rSCAN gives ZrCuSn (P63/mmc, no. 194) a volume of 18.6 Å³ per atom.
DFT (PBEsol) gives Ni5GeSi (P4/mmm, no. 123) a lowest optical phonon at the zone centre (negative if imaginary) of 144.1 cm⁻¹, a resistivity from phonons at 300 K (in the basal plane) of 16.82 μΩ cm, a resistivity from phonons at 300 K (along c) of 13.49 μΩ cm, an electron-phonon coupling constant λ of 0.108 and an electrons' mean free path at 300 K of 17.79 nm.
DFT (PBEsol) gives SrHfO3 (Cmcm, no. 63) (-1% (001) biaxial strain) a volume of 13.3 Å³ per atom.
HSE06 hybrid DFT gives Sr2K2NiO2S2 (I4/mmm, no. 139) a largest spin moment on one atom of 1.750 μB.
r2SCAN meta-GGA predicts that Ga6AlP3As4 (R3m) has an energy of formation of -0.50 eV per atom.
HSE06+D3 gives 1T-PtS2 (-3% (10-10) biaxial strain) a lattice constant c of 5.017 Å, a density of 8.081 g/cm³, a mean distance to the nearest neighbour of 2.356 Å, a shortest distance from S to its first shell of neighbours of 2.356 Å and a longest distance from S to its first shell of neighbours of 2.375 Å. When unstrained PtS2 (CdI2 type, P-3m1) is measured, c = 5.019 Å. When unstrained PtS2 (hexagonal, P-3m1) is measured, the density is 7.66 g/cm³ (powder).
PET-OMAD-S (machine-learned potential) gives AlBN2 (Pmn21, no. 31) an elastic Debye temperature of 1181 K.
DFT (PBEsol) predicts that Ca2AuCuP2 (P-6m2, no. 187) (+0.5% (10-10) biaxial strain) (remark: without LO-TO splitting) has a top optical phonon of 305 cm⁻¹.